DFT results

Zn₂Al₅ (C2/m, monoclinic), neutral Al vacancy defect (Vac(Al)) (next to 10 Al and 2 Zn), in the zinc-rich limit, using a cell of 35 atoms | PBEsol (remark: doubtful: it includes the strain energy of another functional's geometry) | formation energy: 0.71 eV